Simulation summary

compound; symmetry; case; experiment; functional; calculated minimum vertical band gap [eV]
6H-SiC; P63mc, #186; uniaxially strained by +3% along [0001], zero transverse strain; unstrained SiC (3C, F-43m): smallest direct gap 6.0 eV (298 K); PBE0@PBE; 4.746
KMgCl3; Pm-3m; -; -; GW (G0W0 from PBE); 8.027
BeZnS2; P-4m2, #115; -1.2% axial strain in the [100] direction; -; HSEsol; 4.024
InAlN2; R-3m, #166; -; Al0.5In0.5N (alloy, wurtzite, P63mc): optical gap 2.56 eV (film, sputtered on sapphire, degenerate n-type 10^20-10^21 cm-3, Burstein-Moss shifted); GLLB-SC; 3.586
tetragonal rutile SnO2; -; -4.5% (001) biaxial strain, out-of-plane dimension fixed; unstrained SnO2 (rutile, P42/mnm): band gap 3.5 eV; HSE06@PBE; 3.790
Si2N2O; Cmc21; at 6 GPa; -; PBE0; 7.770
NiAs-type MgSe; -; -; MgSe (zinc blende, F-43m): band gap 4.05 eV (300 K); HSE06@PBE; 3.465
B2AsSb; R3m; +1.5% uniaxial strain along [0001], other dimensions held; -; HSE06@PBE; 2.195
B1 SrS; -; uniaxially strained by +1% along [001], zero transverse strain; unstrained SrS (NaCl type, Fm-3m): smallest direct gap 4.83 eV (single crystal, 2 K, direct gap at X point); GW (G0W0 from PBE); 4.415
NaYSe2; R-3m; -2.4% biaxial strain in the (0001) plane; -; GW (G0W0 from PBEsol); 3.757
rhombohedral KNbO3; R3m; -1.5% biaxial strain in the (0001) plane; -; LAK; 4.047
KAsF6; R-3m, #166; -; -; vdW-DF-cx; 5.048